Calculated properties

Within the study of doping limits (r2SCAN+rVV10, against HSE06's band edges), trigonal GeS2 (P-3m1) is found to have a p-type doping limit above the VBM of 0.65 eV and an n-type doping limit below the conduction band minimum of -1.11 eV.
orthorhombic BeGaSiN3 (Pna21) was studied in DFT (r2SCAN), where its electron band mass equals 0.40 mₑ.
Within r2SCANh, monoclinic Rb7Ce4GdS12 (P2/m) (remark: the magnetic order is undecided) is found to have a maximum local magnetic moment of 7.00 Bohr magnetons, a μ_0M_s of 0.15 T and an E(lowest non-FM order) − E(FM) of 0.0 meV per magnetic atom.
the tetragonal Nb5Si2S4 (001) surface (I4/mcm) was studied in DFT (r2SCAN), where its E_surf equals 0.01 J/m2.
Within r2SCAN+rVV10, monoclinic ordered Ba1.5Sr0.5C3 (Cm) is found to have a shear modulus G of 19 GPa and a Young's modulus of 50 GPa.
Within DFT (r2SCAN), BaSc8SnSb4Te5 (P2/m) is found to have a surface energy of the most stable facet and termination of 0.42 J/m2 and an electron work function for the energetically most favorable surface orientation and termination of 1.42 eV.
orthorhombic LiBa3BiTe2 (Cmce) was studied in hybrid DFT (HSE06), where its calculated direct band gap equals 0.82 eV and its calculated SOC-corrected band gap equals 0.32 eV.
rhombohedral Ni4Al3Si2 (R-3m) was studied in DFT (r2SCAN), where its mass density equals 5.59 g cm⁻³, its formation energy ΔE_cp relative to the most competing phases equals 38 meV/atom, its cohesive energy (E_coh) equals 4.86 eV/atom and its Fermi-level density of states equals 0.29 per eV per atom.
Within an optimally tuned hybrid (PBE-based), orthorhombic ScSbO4 (Pnc2) is found to have a tuned short-range Hartree–Fock exchange fraction of 26.2 % and a Wannier spread Ω of the orbital used for tuning of 0.95 Å².
Within hybrid DFT (HSE06), tetragonal FeGaBSe4 (I-4) is found to have a calculated band-gap energy of 2.34 eV.
rhombohedral BaCo2(AsO4)2 (R-3) was studied in r2SCAN+U, where its formation energy from the elements equals -1.86 eV/atom.
Within r2SCAN+U, monoclinic Rb2SrPbF6 (P21/c) is found to have a formation energy from the elements of -3.18 eV/atom.
Within HSEsol, cubic Ta4C3N (Pm-3m) is found to have a formation energy from the elements of -0.85 eV/atom.
Within DFT (r2SCAN), tetragonal Ga4RhN5 (P-4m2) is found to have a mass density of 6.50 g cm⁻³, a formation energy ΔE_cp relative to the most competing phases of 154 meV/atom, a cohesive energy (E_coh) of 4.46 eV/atom and a Fermi-level density of states of 0.10 per eV per atom.
Within DFT (r2SCAN), the hexagonal Ti8P9 (10-12) surface (P63/mmc) is found to have a vacuum work function of 4.42 eV.
CuNbO4 (P2/c) was studied in hybrid DFT (HSE06), where its calculated direct band gap equals 1.50 eV.